Simulation summary

With LAK + Landauer transport, we obtain for Si at the Σ5 (310)[001] symmetric tilt boundary in body-centred cubic W (interstitial solute, areal density 1.26 nm⁻²) (remark: the same calculation in r2SCAN missed its lab check on pure metals' clean boundaries; may not be converged) a specific resistance added to the clean boundary's of 0.050 fΩ m², a specific resistance of 1.33 fΩ m², a mean electron reflection probability of 50.5 % and a Landauer conductance per area of 0.3787 ×10¹⁵ S/m².